Calculated properties

r2SCAN gives the Mössbauer hyperfine parameters of 155Gd in Gd$_{3}$AsS$_{5}$Cl$_{2}$ (Cc) a mean isomer shift δ with respect to a source in SmPd$_{3}$ of 0.58 mm/s. r2SCAN predicts that the Mössbauer hyperfine parameters of 155Gd in Gd$_{3}$YAu$_{4}$ (Pmm2) has a mean isomer shift δ with respect to a source in SmPd$_{3}$ of 0.23 mm/s. r2SCAN gives the 155Gd Mössbauer spectrum of Gd2(CN2)NCl (Cmmm) a mean isomer shift δ with respect to a source in SmPd$_{3}$ of 0.52 mm/s. r2SCAN predicts that the Mössbauer hyperfine parameters of 155Gd in Gd$_{6}$MnSi$_{2}$S$_{14}$ (P3) has a mean isomer shift δ with respect to a source in SmPd$_{3}$ of 0.60 mm/s.